Computed values

monoclinic In10GaSn (space group C2, no. 5) by MACE-MPA-0 (machine-learned potential) => bulk elastic modulus 34 GPa
rhombohedral Al2AsSb (space group R3m, no. 160) by PET-OMAD-S (machine-learned potential) => bulk elastic modulus 57 GPa
rhombohedral Zn5S2Se2Te (space group R3m, no. 160) by Stillinger-Weber (force field) => bulk elastic modulus 88 GPa
trigonal Ga3PAs2 (space group P3m1, no. 156) by GFN1-xTB (tight binding) => bulk elastic modulus 61 GPa
trigonal Ta2WC3 (space group P-3m1, no. 164) by PET-OMat-S (machine-learned potential) => bulk elastic modulus 340 GPa
KScSn2O6 (space group Amm2) by SevenNet-0+D3(BJ) (machine-learned potential) => bulk elastic modulus 120 GPa
GaAlPSb (space group Pmm2) by PET-OMat-S (machine-learned potential) => bulk elastic modulus 59 GPa
orthorhombic ZnInAlO4 (space group Imma, no. 74) by MACE-MPA-0 (machine-learned potential) => bulk elastic modulus 160 GPa
monoclinic Ta5TiC6 (space group C2/m, no. 12) by PET-MAD-S 1.6 (machine-learned potential) => bulk elastic modulus 253 GPa
tetragonal CaMgTi2P4 (space group P4/mmm, no. 123) by MACE-MPA-0 (machine-learned potential) => bulk elastic modulus 82 GPa
monoclinic TaW3 (space group P2/m, no. 10) by EAM (force field) => bulk elastic modulus 278 GPa
tetragonal GeSn3 (space group P-4m2, no. 115) by DFT (PBE) => bulk elastic modulus 40 GPa
trigonal Co3NiSiGe (space group P3m1, no. 156) by SevenNet-0 (machine-learned potential) => bulk elastic modulus 193 GPa
bcc tungsten by CHGNet 0.3.0 (machine-learned potential) => bulk elastic modulus 264 GPa; vs measured: bulk modulus 323.2 GPa (300 K)
tetragonal In2NP (space group P-4m2, no. 115) by PBE+D3(BJ) => bulk elastic modulus 87 GPa
trigonal In4GaAlAs6 (space group P3m1, no. 156) by PET-OMAD-S (machine-learned potential) => bulk elastic modulus 56 GPa